Relaxed structures from a DFT study of these cases:
- Au on Si's site with added H near the interface of HfO2/SiO2 on Si0.75Ge0.25(001) strained to Si
- Au on Si's site near the interface of HfO2/SiO2 on Si0.75Ge0.25(001) strained to Si

They can include metastable forms and reference structures, such as a clean host or a free molecule. Learned potentials proposed many of the starting structures, and made any amorphous part.

A periodic cell (AuGe22H4Hf33O130Si99, charge -1, net moment 1 μB), relaxed in r2SCAN:
289
Lattice="10.8885 0 0 0 10.8885 0 1.0626 -0.3853 38.1647" pbc="T T T"
O 2.837 2.768 0.052
O 8.307 8.135 0.103
Si 4.042 3.866 0.218
Si 9.47 9.273 0.198
Si 1.592 1.751 0.326
Si 1.994 7.062 0.295
Si 4.066 9.39 0.275
Si 7.201 6.984 0.401
Si 7.498 1.804 0.484
Si 9.139 3.573 0.481
Ge 2.825 0.059 1.537
Si 0.239 8.142 1.493
Si 8.508 0.052 1.63
Si 5.67 2.777 1.593
Si 3.064 5.507 1.633
Ge 5.585 8.184 1.627
Ge 8.3 5.392 1.729
Ge 0.065 2.758 1.76
Si 4.293 1.384 2.929
Ge 1.555 4.214 2.996
Si 9.805 6.795 2.956
Si 1.513 9.524 2.963
Ge 7.016 9.617 2.967
Si 6.906 4.088 3.122
Si 4.331 6.806 3.104
Si 9.761 1.294 3.167
Ge 8.401 8.164 4.345
Si 5.612 0.054 4.365
Ge 2.931 2.738 4.354
Si 8.337 2.713 4.417
Si 0.199 5.514 4.429
Si 2.905 8.2 4.361
Si 0.251 -0.045 4.463
Si 5.643 5.466 4.504
Si 4.277 9.56 5.744
Si 1.581 1.368 5.791
Si 6.977 1.369 5.758
Si 4.252 4.108 5.788
Si 9.724 4.099 5.762
Si 7.036 6.824 5.804
Si 1.562 6.858 5.757
Si 9.739 9.521 5.777
Ge 5.61 2.72 7.147
Si 11.084 2.735 7.138
Si 5.65 8.2 7.122
Si 2.955 0.04 7.153
Ge 8.359 0.003 7.151
Ge 2.895 5.484 7.17
Si 8.409 5.478 7.159
Ge 11.066 8.151 7.181
Si 9.746 1.38 8.534
Si 1.515 4.098 8.539
Ge 7.003 4.132 8.531
Si 4.311 6.856 8.518
Si 7.002 9.505 8.54
Si 4.278 1.363 8.57
Si 9.717 6.798 8.607
Ge 1.564 9.575 8.554
Si 5.676 -0.006 9.893
Si 11.053 0.023 9.941
Si 2.944 2.804 9.879
Si 5.627 5.506 9.905
Ge 8.332 2.69 9.956
Si 11.073 5.432 9.966
Ge 2.956 8.177 9.973
Si 8.352 8.181 9.958
Si 1.595 1.402 11.169
Si 6.904 1.351 11.333
Si 4.373 4.09 11.256
Si 9.671 4.104 11.312
Si 1.556 6.791 11.339
Si 6.986 6.811 11.306
Si 4.367 9.57 11.304
Si 9.683 9.562 11.364
Ge 3.013 0.135 12.578
Ge 11.061 2.66 12.557
Si 3.033 5.478 12.672
Si 11.087 8.182 12.727
Si 8.277 0.035 12.798
Au 5.675 2.784 12.825
Ge 8.306 5.452 12.752
Ge 5.682 8.185 12.755
Ge 1.607 4.053 13.882
Si 1.654 9.599 13.881
Si 9.744 1.341 14.075
Si 9.741 6.832 14.105
Si 4.364 1.294 14.182
Si 4.249 6.867 14.177
Si 6.998 4.131 14.288
Ge 7.023 9.542 14.351
Si 10.98 5.214 15.246
Si 0.534 0.178 15.302
Si 2.657 2.462 15.253
Si 8.757 3.024 15.376
Si 3.239 8.707 15.355
Si 5.885 5.805 15.503
Si 5.021 10.34 15.474
Si 8.26 7.874 15.643
O 1.518 1.399 15.78
O 9.938 4.079 15.884
O 7.006 6.895 15.995
H 0.87 5.852 16.333
O 3.057 3.305 16.595
O 8.238 2.206 16.71
O 11.186 10.23 16.713
O 2.445 8.588 16.834
O 5.112 5.446 16.907
H 5.294 10.67 16.906
O 8.931 8.119 17.14
Si 1.275 9.349 17.676
Si 2.601 3.385 18.133
O 6.486 3.565 18.072
Si 7.873 2.735 18.184
O 10.043 5.927 18.173
O 1.079 3.981 18.277
Si 5.316 4.662 18.285
Si 9.794 7.517 18.372
O 11.222 8.271 18.442
O 9.224 3.492 18.723
O 2.696 1.911 18.773
O 3.835 4.218 18.817
Si 10.511 4.508 18.817
O 1.986 10.261 18.822
O 7.454 1.522 19.151
O 5.946 5.58 19.473
Si 2.071 0.745 19.671
O 8.997 7.732 19.81
O 0.564 1.254 20.043
O 6.665 10.076 20.151
Si 7.531 0.552 20.418
O 10.735 4.77 20.397
O 9.122 0.247 20.623
O 2.919 0.555 21.038
Si 6.378 5.18 20.976
Si 10.395 1.023 21.212
O 7.823 4.532 21.271
Si 9.189 7.982 21.398
Hf 5.996 8.789 21.459
O 5.279 4.143 21.608
O 6.367 6.65 21.692
O 7.069 1.211 21.815
O 3.245 5.748 21.829
O 10.348 8.951 21.776
Hf 9.719 4.46 21.98
O 10.038 2.409 22.06
O 4.147 8.221 22.064
O 7.842 8.558 22.223
O 2.838 3.132 22.328
O 9.322 6.576 22.262
O 1.545 7.691 22.315
Si 3.879 4.352 22.352
O 11.058 0.277 22.496
Si 3.006 7.174 22.536
O 5.396 10.259 22.735
Hf 3.135 1.021 22.938
O 11.285 4.805 23.314
Hf 0.69 9.228 23.291
Hf 7.572 6.618 23.496
O 2.584 9.945 23.457
Hf 6.572 0.837 23.692
O 4.892 1.94 23.741
O 1.588 1.804 23.904
O 3.832 4.584 24.013
O 6.461 4.989 23.988
Hf 10.431 1.532 24.11
O 8.852 4.854 24.124
O 8.405 1.97 24.169
O 3.335 7.19 24.212
O 5.872 7.595 24.221
Hf 1.838 3.817 24.335
Hf 4.438 9.176 24.282
O 11.455 7.82 24.825
Hf 10.421 6.025 24.891
O 10.626 10.594 24.892
O 8.719 7.443 24.952
Hf 5.03 5.906 25.148
O 6.215 10.132 25.052
O 3.712 0.323 25.226
Hf 7.499 3.593 25.173
O 10.991 3.059 25.42
O 1.369 5.469 25.631
O 6.573 1.657 25.705
Hf 4.533 2.184 25.874
O 2.71 2.999 26.064
O 5.581 3.995 26.099
Hf 2.149 7.305 26.17
O 3.708 8.758 26.19
O 6.691 6.257 26.489
O 3.75 6.008 26.671
O 8.595 9.757 26.684
O 9.781 5.984 26.769
Hf 6.811 -0.256 26.914
Hf 8.289 7.572 26.943
Hf 10.515 10.408 26.946
O 1.448 0.761 27.008
O 1.273 9.107 27.029
O 7.989 3.743 27.067
Hf 3.015 10.46 27.062
O 9.916 1.438 27.195
Hf 0.931 2.701 27.314
O 4.685 0.881 27.514
O 6.482 8.806 27.714
Hf 6.501 4.9 28.053
O 1.938 6.892 28.232
O 9.964 7.932 28.18
O 7.259 1.12 28.35
O 10.383 3.9 28.359
Hf 8.869 2.482 28.536
O 2.23 3.779 28.478
O 4.893 3.66 28.622
Hf 3.371 5.457 28.653
O 8.015 6.156 28.71
Hf 9.947 5.84 28.908
O 5.215 6.377 29.008
O 2.763 9.707 29.027
O 10.61 10.321 29.031
Hf 0.824 8.498 29.136
Hf 5.588 1.867 29.36
O 0.915 1.853 29.503
Hf 5.753 8.316 29.544
O 7.29 3.454 29.561
O 5.402 10.474 29.82
O 3.718 1.494 30.05
O 11.061 6.921 30.269
O 9.27 1.868 30.43
Hf 2.346 2.955 30.356
O 2.893 5.098 30.538
O 7.371 8.189 30.518
Hf 10.89 0.475 30.741
Hf 3.598 10.35 30.678
O 9.527 4.653 30.887
O 4.391 8.456 31.043
O 0.905 9.346 31.044
O 5.838 2.492 31.391
Hf 7.918 3.229 31.551
O 1.935 0.84 31.754
O 1.04 3.671 31.806
Si 10.562 4.488 32.107
Si 7.698 8.387 32.088
O 3.487 3.363 32.225
O 7.058 4.917 32.217
Hf 11.152 7.853 32.299
O 9.867 0.078 32.429
O 2.378 7.196 32.412
O 9.158 7.824 32.351
O 7.45 9.935 32.459
Hf 2.498 5.167 32.616
Si 4.819 2.585 32.667
O 7.789 1.686 32.775
O 11.22 5.796 32.776
O 6.485 7.575 32.903
O 3.197 9.821 32.853
O 4.25 1.097 33.029
Si 8.393 0.229 33.073
Si 2.735 0.459 33.144
O 4.709 5.927 33.088
Hf 4.039 7.934 33.116
O 9.734 3.571 33.201
Si 6.359 5.921 33.237
O 5.43 3.305 33.995
O 11.18 8.712 34.082
O 1.908 0.765 34.457
O 2.426 5.175 34.574
O 7.17 5.822 34.647
O 8.243 0.046 34.694
Si 9.96 3.419 34.867
O 3.399 7.588 34.966
O 11.489 2.87 35.191
O 8.765 2.49 35.395
O 9.621 4.9 35.401
O 9.242 7.455 35.377
O 3.47 2.53 35.459
Si 5.098 2.785 35.526
Si 10.739 8.126 35.515
Si 1.939 1.95 35.579
Si 8.473 6.047 35.609
Si 2.421 6.426 35.599
Si 7.786 1.221 35.707
O 6.174 1.548 35.653
O 11.8 6.956 35.86
O 5.433 3.785 36.767
O 10.805 9.2 36.758
O 1.845 1.262 37.038
O 2.828 5.856 37.063
O 7.859 5.972 37.106
O 8.116 0.757 37.204
H 5.779 9.575 37.229
H 10.693 3.617 37.321
O 4.016 7.905 37.955

A periodic cell (AuGe22H4Hf33O130Si99, charge -3, net moment 1 μB), relaxed in r2SCAN:
289
Lattice="10.8885 0 0 0 10.8885 0 1.0626 -0.3853 38.1647" pbc="T T T"
O 2.84 2.772 0.048
O 8.311 8.138 0.101
Si 4.044 3.872 0.218
Si 9.473 9.277 0.2
Si 1.597 1.754 0.329
Si 1.999 7.068 0.297
Si 4.072 9.394 0.286
Si 7.204 6.988 0.406
Si 7.501 1.808 0.49
Si 9.141 3.574 0.489
Ge 2.829 0.064 1.544
Si 0.243 8.146 1.495
Si 8.512 0.056 1.633
Si 5.673 2.784 1.591
Si 3.067 5.512 1.635
Ge 5.59 8.187 1.636
Ge 8.303 5.396 1.734
Ge 0.07 2.759 1.765
Si 4.3 1.392 2.932
Ge 1.561 4.216 3.002
Si 9.81 6.798 2.962
Si 1.517 9.526 2.97
Ge 7.023 9.621 2.977
Si 6.908 4.09 3.125
Si 4.333 6.808 3.111
Si 9.765 1.296 3.173
Si 5.616 0.06 4.37
Ge 2.939 2.742 4.361
Si 8.338 2.715 4.419
Si 0.202 5.516 4.435
Si 2.908 8.203 4.368
Ge 8.407 8.165 4.354
Si 0.256 -0.042 4.47
Si 5.646 5.468 4.509
Si 1.588 1.372 5.798
Si 6.98 1.374 5.765
Si 4.259 4.111 5.799
Si 9.725 4.1 5.767
Si 7.038 6.825 5.812
Si 1.566 6.859 5.765
Si 9.743 9.526 5.787
Si 4.282 9.566 5.751
Si 0.202 2.738 7.142
Si 5.653 8.205 7.129
Si 2.964 0.048 7.164
Ge 8.362 0.009 7.159
Ge 5.615 2.723 7.161
Ge 2.901 5.487 7.179
Si 8.407 5.475 7.168
Ge 11.071 8.153 7.189
Si 9.751 1.388 8.541
Si 1.524 4.095 8.549
Si 4.322 6.857 8.529
Si 4.285 1.367 8.592
Ge 7.008 4.132 8.554
Si 9.718 6.797 8.612
Si 6.999 9.514 8.551
Ge 1.572 9.578 8.562
Si 5.694 0.009 9.919
Si 11.054 0.024 9.943
Si 2.958 2.818 9.901
Si 5.618 5.499 9.921
Ge 8.333 2.678 9.973
Si 11.079 5.434 9.968
Ge 2.962 8.178 9.979
Si 8.355 8.184 9.96
Si 1.597 1.401 11.169
Si 4.388 4.088 11.302
Si 9.677 4.106 11.313
Si 1.552 6.798 11.35
Si 6.989 6.814 11.307
Si 4.369 9.576 11.312
Si 6.906 1.367 11.38
Si 9.689 9.557 11.374
Ge 2.994 0.121 12.587
Ge 11.063 2.658 12.56
Si 3.025 5.486 12.655
Si 11.088 8.184 12.73
Si 8.286 0.025 12.783
Ge 8.327 5.471 12.751
Ge 5.681 8.183 12.759
Au 5.658 2.773 12.859
Ge 1.625 4.043 13.881
Si 1.647 9.589 13.89
Si 9.738 1.334 14.075
Si 9.755 6.835 14.106
Si 4.348 1.278 14.165
Si 7.019 4.142 14.243
Si 4.249 6.849 14.178
Ge 7.027 9.546 14.353
Si 2.654 2.425 15.248
Si 10.993 5.205 15.238
Si 0.523 0.172 15.309
Si 8.756 3.041 15.355
Si 3.242 8.689 15.352
Si 5.912 5.792 15.482
Si 5.007 10.331 15.459
Si 8.264 7.873 15.637
O 1.476 1.413 15.8
O 9.955 4.071 15.885
O 7 6.911 15.999
H 0.881 5.843 16.328
O 3.061 3.279 16.589
O 8.227 2.219 16.69
O 11.186 10.223 16.725
O 2.449 8.582 16.84
O 5.137 5.419 16.889
H 5.276 10.655 16.895
O 8.941 8.108 17.139
Si 1.281 9.342 17.681
Si 2.607 3.367 18.124
O 6.486 3.546 18.102
Si 7.877 2.719 18.173
O 10.054 5.913 18.171
O 1.085 3.963 18.28
Si 5.32 4.652 18.276
Si 9.803 7.503 18.367
O 11.229 8.26 18.448
O 9.229 3.474 18.716
O 2.712 1.9 18.78
O 3.835 4.215 18.803
Si 10.516 4.491 18.812
O 1.991 10.252 18.833
O 7.471 1.489 19.126
O 5.937 5.577 19.469
Si 2.09 0.736 19.685
O 9.001 7.709 19.805
O 0.583 1.251 20.054
O 6.681 10.047 20.129
Si 7.551 0.52 20.397
O 10.731 4.753 20.394
O 9.146 0.221 20.583
Si 6.375 5.166 20.969
O 2.935 0.55 21.051
Si 10.398 1.007 21.204
O 7.819 4.514 21.257
Si 9.191 7.961 21.392
Hf 5.996 8.772 21.446
O 5.276 4.13 21.603
O 6.368 6.631 21.691
O 7.108 1.175 21.799
O 3.245 5.727 21.846
O 10.354 8.927 21.766
O 10.029 2.393 22.047
Hf 9.713 4.442 21.978
O 4.141 8.203 22.036
O 7.845 8.538 22.212
O 2.837 3.121 22.332
O 9.32 6.556 22.259
O 1.544 7.673 22.314
Si 3.884 4.333 22.364
O 11.034 0.257 22.497
Si 3.008 7.163 22.534
O 5.427 10.226 22.718
Hf 3.151 1.018 22.966
O 11.275 4.786 23.31
Hf 0.69 9.217 23.286
O 2.581 9.931 23.443
Hf 7.566 6.61 23.496
Hf 6.601 0.816 23.683
O 4.941 1.935 23.696
O 1.568 1.791 23.9
O 3.841 4.554 24.028
O 6.447 4.983 23.989
Hf 10.422 1.521 24.108
O 8.84 4.848 24.123
O 8.403 1.977 24.159
O 3.336 7.18 24.207
O 5.869 7.589 24.21
Hf 1.835 3.797 24.337
Hf 4.434 9.18 24.28
O 11.448 7.815 24.819
Hf 10.416 6.016 24.883
O 8.716 7.444 24.942
O 10.627 10.585 24.895
O 6.204 10.121 25.052
O 3.712 0.324 25.189
Hf 7.477 3.582 25.169
Hf 5.024 5.91 25.152
O 10.976 3.054 25.418
O 1.364 5.468 25.619
O 6.563 1.659 25.695
Hf 4.5 2.196 25.815
O 2.676 3.014 26.089
O 5.572 4.012 26.125
Hf 2.134 7.306 26.173
O 3.698 8.745 26.183
O 6.683 6.272 26.481
O 3.738 6.013 26.677
O 8.574 9.773 26.684
O 9.786 5.992 26.764
Hf 6.738 -0.251 26.918
Hf 8.279 7.601 26.932
Hf 10.492 10.404 26.943
O 1.441 0.765 27.023
O 1.261 9.11 27.026
Hf 3.026 10.469 27.038
O 7.984 3.752 27.059
O 9.914 1.442 27.194
Hf 0.923 2.701 27.309
O 4.712 0.908 27.498
O 6.518 8.772 27.722
Hf 6.491 4.914 28.041
O 1.914 6.89 28.232
O 9.96 7.951 28.168
O 7.265 1.124 28.35
O 10.371 3.906 28.361
Hf 8.854 2.486 28.518
O 2.207 3.794 28.491
O 4.861 3.737 28.677
Hf 3.375 5.461 28.657
O 8.013 6.162 28.704
Hf 9.944 5.851 28.884
O 5.208 6.404 29.006
O 2.743 9.711 29.023
O 10.599 10.329 29.037
Hf 0.819 8.508 29.126
Hf 5.569 1.884 29.299
O 0.906 1.862 29.518
O 7.274 3.463 29.544
Hf 5.759 8.325 29.532
O 5.393 10.473 29.79
O 3.71 1.499 30.034
O 11.038 6.938 30.272
O 9.255 1.876 30.427
Hf 2.345 2.964 30.35
O 2.873 5.122 30.548
O 7.37 8.198 30.529
Hf 10.879 0.486 30.734
Hf 3.593 10.356 30.657
O 9.515 4.651 30.896
O 4.392 8.468 31.047
O 0.899 9.355 31.047
O 5.831 2.504 31.378
Hf 7.899 3.232 31.526
O 1.937 0.845 31.752
O 1.036 3.673 31.811
Si 10.554 4.486 32.109
Si 7.692 8.401 32.094
O 3.484 3.374 32.224
O 7.06 4.927 32.218
Hf 11.144 7.858 32.286
O 9.861 0.094 32.434
O 2.369 7.205 32.415
O 9.151 7.841 32.37
O 7.441 9.949 32.465
Hf 2.486 5.173 32.608
Si 4.821 2.596 32.654
O 7.781 1.703 32.779
O 11.213 5.799 32.773
O 6.484 7.587 32.914
O 3.202 9.83 32.856
O 4.252 1.112 33.032
Si 8.386 0.246 33.072
Si 2.739 0.468 33.136
O 4.711 5.936 33.089
Hf 4.035 7.943 33.102
O 9.742 3.573 33.215
Si 6.36 5.931 33.237
O 5.428 3.313 33.991
O 11.18 8.715 34.08
O 1.913 0.775 34.454
O 2.428 5.185 34.573
O 7.173 5.828 34.649
O 8.241 0.059 34.695
Si 9.963 3.425 34.874
O 3.401 7.6 34.964
O 11.493 2.875 35.203
O 8.77 2.498 35.409
O 9.623 4.906 35.412
O 9.244 7.46 35.383
O 3.471 2.54 35.462
Si 5.098 2.796 35.521
Si 10.743 8.131 35.513
Si 1.943 1.953 35.58
Si 8.473 6.053 35.612
Si 2.427 6.437 35.595
Si 7.787 1.231 35.712
O 6.175 1.56 35.655
O 11.804 6.962 35.863
O 5.432 3.795 36.765
O 10.806 9.204 36.758
O 1.853 1.26 37.037
O 2.835 5.867 37.061
O 7.857 5.98 37.109
O 8.114 0.76 37.208
H 5.786 9.579 37.24
H 10.696 3.619 37.33
O 4.024 7.91 37.958

A periodic cell (AuGe22H4Hf33O130Si99, net moment 1 μB), relaxed in HSE06:
289
Lattice="10.8885 0 0 0 10.8885 0 1.0626 -0.3853 38.1647" pbc="T T T"
O 2.839 2.754 0.098
O 8.309 8.128 0.149
Si 4.042 3.851 0.229
Si 9.473 9.261 0.207
Si 1.594 1.736 0.336
Si 1.996 7.058 0.293
Si 4.065 9.386 0.282
Si 7.201 6.976 0.409
Si 7.493 1.793 0.496
Si 9.129 3.558 0.499
Si 0.241 8.13 1.498
Ge 2.825 0.049 1.551
Si 8.509 0.042 1.633
Si 5.669 2.767 1.608
Si 3.065 5.5 1.631
Ge 5.58 8.174 1.633
Ge 8.295 5.38 1.742
Ge 0.059 2.744 1.767
Si 4.293 1.372 2.937
Ge 1.552 4.209 2.988
Si 9.807 6.783 2.955
Si 1.511 9.511 2.967
Ge 7.013 9.61 2.965
Si 6.901 4.077 3.132
Si 4.327 6.793 3.106
Si 9.756 1.28 3.171
Ge 2.923 2.731 4.348
Ge 8.399 8.154 4.336
Si 5.61 0.041 4.365
Si 8.335 2.703 4.415
Si 0.197 5.502 4.426
Si 2.902 8.188 4.357
Si 5.639 5.458 4.507
Si 0.247 10.83 4.462
Si 6.976 1.357 5.749
Si 1.558 6.848 5.748
Si 4.275 9.545 5.738
Si 1.574 1.358 5.783
Si 4.245 4.098 5.78
Si 9.724 4.09 5.754
Si 7.037 6.817 5.797
Si 9.737 9.507 5.77
Si 2.947 0.024 7.135
Ge 8.357 -0.009 7.14
Ge 5.606 2.709 7.131
Si 11.078 2.724 7.129
Si 8.416 5.475 7.145
Si 5.648 8.188 7.115
Ge 2.889 5.474 7.16
Ge 11.063 8.139 7.174
Si 4.27 1.348 8.542
Si 9.746 1.362 8.521
Si 1.503 4.093 8.524
Ge 7.004 4.126 8.5
Si 4.304 6.846 8.505
Si 7.006 9.49 8.527
Ge 1.56 9.564 8.542
Si 9.717 6.788 8.601
Si 2.924 2.775 9.844
Si 5.656 -0.028 9.862
Si 11.05 0.012 9.933
Ge 8.34 2.7 9.931
Si 5.641 5.502 9.88
Si 11.072 5.421 9.959
Ge 2.956 8.168 9.962
Si 8.349 8.168 9.95
Si 1.59 1.391 11.159
Si 4.357 4.076 11.187
Si 6.905 1.336 11.27
Si 9.672 4.095 11.308
Si 1.568 6.771 11.321
Si 6.984 6.8 11.298
Si 4.372 9.555 11.294
Si 9.673 9.56 11.345
Ge 11.06 2.649 12.547
Ge 3.029 0.137 12.557
Ge 8.287 5.427 12.742
Si 3.056 5.459 12.68
Ge 5.689 8.178 12.746
Si 11.088 8.169 12.709
Si 8.262 0.044 12.805
Au 5.687 2.792 12.791
Ge 1.596 4.055 13.867
Si 1.661 9.594 13.86
Si 9.751 1.334 14.069
Si 9.731 6.822 14.09
Si 4.368 1.294 14.195
Si 4.259 6.875 14.175
Si 6.986 4.112 14.325
Ge 7.028 9.526 14.343
Si 10.967 5.212 15.234
Si 0.546 0.168 15.283
Si 2.655 2.489 15.251
Si 3.241 8.718 15.345
Si 8.76 2.995 15.388
Si 5.868 5.806 15.523
Si 5.042 10.337 15.47
Si 8.269 7.862 15.645
O 1.553 1.378 15.719
O 9.921 4.076 15.841
O 7.021 6.871 15.965
H 0.853 5.848 16.321
O 3.035 3.313 16.595
O 8.246 2.187 16.715
O 11.206 10.234 16.689
O 2.458 8.607 16.815
O 5.106 5.46 16.921
H 5.313 10.675 16.896
O 8.94 8.108 17.127
Si 1.288 9.36 17.672
O 6.486 3.564 18.021
Si 2.589 3.389 18.143
Si 7.871 2.738 18.186
O 10.06 5.936 18.165
O 1.076 3.998 18.273
Si 5.321 4.653 18.293
Si 9.805 7.521 18.374
O 11.231 8.277 18.41
O 9.219 3.513 18.688
O 2.671 1.912 18.76
O 3.839 4.206 18.805
Si 10.509 4.519 18.828
O 1.995 10.272 18.807
O 7.445 1.54 19.159
O 5.96 5.553 19.475
Si 2.067 0.748 19.679
O 9.017 7.748 19.8
O 11.445 1.235 20.045
O 6.656 10.088 20.142
Si 7.522 0.557 20.423
O 10.718 4.764 20.399
O 9.115 0.26 20.608
O 2.921 0.569 21.031
Si 6.377 5.182 20.993
Si 10.385 1.023 21.217
O 7.815 4.529 21.282
Si 9.191 7.985 21.397
Hf 5.991 8.8 21.461
O 5.269 4.158 21.616
O 6.366 6.658 21.682
O 7.067 1.209 21.818
O 3.24 5.761 21.84
O 10.35 8.945 21.785
Hf 9.71 4.462 22
O 10.036 2.411 22.055
O 4.15 8.228 22.052
O 9.309 6.575 22.246
O 7.842 8.558 22.206
O 2.842 3.147 22.34
O 1.553 7.709 22.317
Si 3.875 4.37 22.367
O 11.035 0.276 22.501
Si 3.011 7.191 22.54
O 5.408 10.257 22.746
Hf 3.13 1.034 22.941
O 11.271 4.804 23.323
Hf 0.694 9.235 23.298
Hf 7.569 6.633 23.498
O 2.59 9.959 23.452
Hf 6.572 0.844 23.7
O 4.883 1.933 23.745
O 1.579 1.816 23.888
O 3.829 4.6 24.02
O 6.463 5.007 23.996
Hf 10.43 1.541 24.114
O 8.848 4.865 24.119
O 8.402 1.984 24.172
O 3.342 7.21 24.213
O 5.872 7.605 24.222
Hf 1.836 3.826 24.347
Hf 4.438 9.191 24.295
O 11.457 7.826 24.828
Hf 10.418 6.032 24.899
O 10.632 10.61 24.9
O 8.721 7.439 24.954
O 6.213 10.149 25.064
O 3.707 0.326 25.237
Hf 7.493 3.606 25.183
Hf 5.034 5.914 25.159
O 10.998 3.058 25.426
O 1.367 5.481 25.627
O 6.569 1.673 25.698
Hf 4.53 2.184 25.875
O 2.707 3.001 26.06
O 5.577 4.003 26.1
Hf 2.149 7.312 26.177
O 3.702 8.769 26.194
O 6.691 6.261 26.497
O 3.747 6.021 26.676
O 8.602 9.761 26.69
O 9.779 5.99 26.774
Hf 6.818 -0.253 26.924
O 1.451 0.766 27.022
Hf 8.293 7.574 26.951
O 1.273 9.114 27.039
Hf 10.521 10.422 26.953
O 7.979 3.747 27.078
Hf 3.013 10.465 27.078
O 9.923 1.449 27.21
Hf 0.929 2.703 27.325
O 4.687 0.891 27.515
O 6.499 8.813 27.727
Hf 6.503 4.91 28.064
O 1.936 6.894 28.234
O 9.967 7.925 28.189
O 7.255 1.13 28.35
O 10.38 3.905 28.367
Hf 8.866 2.49 28.545
O 2.234 3.776 28.485
O 4.9 3.671 28.633
Hf 3.37 5.46 28.657
O 8.017 6.164 28.713
Hf 9.949 5.848 28.912
O 5.209 6.387 29.012
O 2.764 9.708 29.039
O 10.615 10.319 29.033
Hf 0.824 8.501 29.14
Hf 5.589 1.873 29.365
O 0.915 1.857 29.522
O 7.29 3.455 29.574
Hf 5.762 8.322 29.555
O 5.398 10.472 29.811
O 3.725 1.497 30.062
O 11.059 6.924 30.276
O 9.261 1.861 30.433
Hf 2.35 2.958 30.364
O 2.888 5.093 30.54
O 7.373 8.202 30.537
Hf 10.886 0.474 30.745
Hf 3.605 10.356 30.686
O 9.535 4.636 30.916
O 0.893 9.345 31.047
O 4.407 8.47 31.06
O 5.848 2.482 31.406
Hf 7.922 3.226 31.562
O 1.94 0.832 31.762
O 1.057 3.672 31.824
Si 10.577 4.48 32.129
Si 7.708 8.394 32.102
O 3.502 3.372 32.224
O 7.067 4.91 32.245
Hf 11.155 7.849 32.302
O 9.873 0.083 32.438
O 2.392 7.199 32.421
O 9.166 7.832 32.361
O 7.46 9.938 32.481
Hf 2.51 5.173 32.617
Si 4.822 2.584 32.672
O 7.807 1.691 32.796
O 11.235 5.795 32.777
O 6.502 7.576 32.917
O 3.209 9.826 32.862
O 4.245 1.104 33.039
Si 8.405 0.232 33.085
O 4.727 5.939 33.104
Hf 4.051 7.939 33.123
Si 2.737 0.459 33.15
O 9.767 3.568 33.235
Si 6.374 5.927 33.251
O 5.422 3.295 34.01
O 11.183 8.698 34.096
O 1.913 0.767 34.465
O 2.436 5.185 34.578
O 8.258 0.046 34.707
O 7.182 5.829 34.664
Si 9.977 3.412 34.893
O 3.415 7.594 34.978
O 11.503 2.864 35.236
O 8.79 2.478 35.424
O 9.623 4.886 35.435
O 9.26 7.441 35.408
O 3.48 2.511 35.492
Si 5.104 2.769 35.534
Si 10.753 8.116 35.526
Si 1.949 1.936 35.595
Si 8.482 6.039 35.623
Si 2.439 6.433 35.598
Si 7.8 1.219 35.715
O 6.189 1.546 35.662
O 11.823 6.963 35.885
O 5.435 3.758 36.789
O 10.806 9.185 36.778
O 1.86 1.238 37.052
O 2.843 5.858 37.067
O 7.863 5.971 37.121
O 8.109 0.758 37.221
H 5.78 9.574 37.242
H 10.683 3.609 37.345
O 4.008 7.911 37.978
